DFT results

With DFT-HSE06, we obtain for ZrRhNiCu (#47) (+1.5% uniaxial strain along [001]) (remark: without LO-TO splitting) a maximum zone-center phonon frequency (no LO-TO splitting) of 230 1/cm.
With HISS, we obtain for Sr3SSe2 (#164) (remark: without LO-TO splitting) a maximum zone-center phonon frequency (no LO-TO splitting) of 240 1/cm.